InGaZnO₄ (IGZO) (P2/m, No. 10), Hf atom occupying an In lattice site next to interstitial O, Ga and Zn ordered in rows, charge 0, spin 1/2, on the In site with 6 O at a mean 2.19 Å, about Cs symmetry, nucleus: Hf with 7 O at 2.08 to 2.19 Å, part of the defect, 2.08 Å from the atom with the most spin / DD-PBE0 on HSE06 geometries (remark: this charge is never the stable one; the isotropic part lacks core polarization) / ¹⁷⁷Hf isotropic hyperfine parameter a_iso -28.8 MHz / axial part (A∥ − A_iso)/2 of the ¹⁷⁷Hf hyperfine tensor -0.94 MHz
gaseous HfCl3(OMe), name: trichloro(methoxo)hafnium / ωB97X-D3(BJ) / distance between the central Hf atom and a coordinating Cl atom 2.340 Å / distance between the hafnium and oxygen atoms 1.873 Å / angle between two Hf–Cl bonds 110 degrees / Cl-Hf-O bond angle (min.) 108 degrees / maximum Cl-Hf-O angle 109 degrees
reaction Ru(dmbd)(CO)3* + O* → Ru(CH3C(CH)C(CH2)CH3)(CO)3* + OH* on Ru(10-15), dmbd: 2,3-dimethylbutadiene / harmonic transition-state theory on rev-vdW-DF2 (remark: this method missed its lab check on barriers; only an estimate, as no saddle converged) / log10 of the forward rate constant in site⁻¹ s⁻¹ at 200 °C and unit coverages -0.6 / log10 of the forward rate constant in site⁻¹ s⁻¹ at 300 °C and unit coverages 2.0 / log10 of the forward rate constant in site⁻¹ s⁻¹ at 400 °C and unit coverages 3.9 / log10(k_rev/s⁻¹) at 300 °C, per site at unit coverages -10.5
unmodified copper (111), ordered monolayer of the carboxylic acid C5H10O2 (R-COOH → RCOO* + ½ H2, R = butyl) / BEEF-vdW on rev-vdW-DF2 geometries (remark: not checked against measurements; a small difference, which magnifies errors) / differential reaction energy per molecule from 3.64 to 4.55 molecules/nm² (negative = favorable) -0.8 eV / differential reaction energy per molecule from 4.55 to 5.21 molecules/nm² (negative = favorable) 0.3 eV
interstitial O at the coincidence interface of RuAl(110) with Ti(0001), one solute atom per 1.26 nm², matched at 10:18 surface cells, rotated by 5.3°, Ti strained by -2.2% and -4.2% / DFT-PBEsol (remark: not checked against measurements; an idealized interface, with no sites tried inside the Ti; a lower, rearranged form isn't counted) / segregation energy for the energetically preferred site, interstitial solute in bulk RuAl as reference (negative = stable segregation) -3.71 eV
SiO₂(101) (α-cristobalite, single SiOH: 4.9 nm⁻²), C atom (in C8H20MoN3; bonded to N and 3 C; one of 2 alike) of the adsorbed product of the step O-Mo(NtBu)2(NMe2)* + NH3 → O-Mo(NtBu)2(NH2)* + HNMe2 (earlier: Mo(NtBu)2(NMe2)2 binds at O-H and loses NMe2 as HNMe2), coverage 0.61 per nm² / HSE06 ΔSCF on r2SCAN+rVV10 geometries (remark: not checked against measurements; the product may have lower forms) / core-level C 1s binding-energy shift (relative to C bonded to N and 3 C in gaseous Mo(NtBu)2(NMe2)2) 0.48 eV
non-crystalline In–Ga–Zn oxide with [In]:[Ga]:[Zn] = 5:1:3, In atom (bonded to 6 O; 3.71 Å from the defect) at an O vacancy holding one H (charge +1; as H on metal; the missing O was bonded to 3 In and 1 Zn; nearest metals In at 2.0 Å, In at 2.2 Å, Zn at 2.2 Å, In at 2.7 Å and In at 3.5 Å) / LAK on r2SCAN geometries (remark: such values missed their lab check, which had only other elements; a learned potential made the glass) / ¹¹⁵In C_Q 148 MHz
diamond cubic silicon, interstitial Cl atom, with the pure elements as reservoirs / r2SCAN with HSE06 band edges (remark: a lower state may be missing; not checked against measurements) / defect formation energy at mid-gap 2.08 eV / thermodynamically stable charge state at E_F = E_VBM + E_g/2 1 e
the gas-phase dissociation AlH(tBu)⁺ → AlH⁺ + tBu / ωB97M-V//ωB97X-D3(BJ) (remark: not checked against measurements) / ΔE_diss(0 K) 3.21 eV
a free-standing (100) film of 6 cation layers cut from antipolar orthorhombic (Pbca) HfO2, indexed on a 10.0 × 5.2 × 5.0 Å cell, at -3% biaxial strain, bare / HSE06 on r2SCAN+rVV10 geometries (remark: not checked against measurements) / E_bulk(parent crystal, same strain) − E_bulk(monoclinic P21/c, unstrained) 147.9 meV per cation
the aqueous equilibrium [Pd(OH)(H2O)3]⁺ ⇌ [Pd(OH)2(H2O)2] + H⁺ / ωB97M-V/SMD//B3LYP-D4 with 12 explicit outer waters (remark: this method missed its lab check; the method's mean absolute error on like measurements is 1.6 log units) / −log K_a at 25 °C 4.9 / standard Gibbs energy of reaction (Δ_rG°) at 25 °C 28.0 kJ mol⁻¹
gallium antimonide-I, P atom occupying a Ga lattice site / hybrid DFT (HSE06) (remark: an unsure finite-size correction; spin-orbit coupling matters here, and is left out) / (+/0) charge transition level above the VBM 0.51 eV / (+/0) charge transition level below the CBM 0.37 eV
adsorbed SiBr₂ on Si-terminated tetragonal MoSi₂(112) / rev-vdW-DF2 / ΔZPE of adsorption 0.04 eV / q_Bader(ads) -0.14 e / adsorption-induced work function change at a coverage of one adsorbate per 1.24 nm² 0.32 eV / highest harmonic vibrational frequency of the adsorbate 434 cm⁻¹
SiCO glass without hydrogen (carbon content 9 at.%, represented by Si₄₂C₁₀O₆₄), one H2O molecule, at one cell's lowest site, centred 2.29 Å from the nearest atom of the undisturbed glass, closest contact O to Si 1.96 Å, at rest / r2SCAN+rVV10 (remark: the glass is a bond-switching model; for the intact gas, which may also react with the glass) / Bader charge q_mol of the molecule 0.03 e / maximum intramolecular bond length d_max 0.976 Å / maximum atomic displacement of the glass 0.28 Å / distortion energy of the glass matrix 0.82 eV
the reaction CH2CCH2* → CH2CCH* + H* on Al-terminated RuAl(100) / RPBE//rev-vdW-DF2 (remark: not checked against measurements) / ΔE of reaction with adsorbates at infinite separation 0.48 eV
oxygen adatom on bromine-precovered molybdenum (110) (5.3 × 10¹⁴ Br atoms/cm²), 1.12 nm² cell / optB88-vdW//rev-vdW-DF2 (remark: the same calculation in rev-vdW-DF2 missed its lab check on clean surfaces) / E_f (vs. H₂O(g), H₂(g)) -1.52 eV / change in adsorption energy relative to the clean surface (positive = weaker binding) 0.39 eV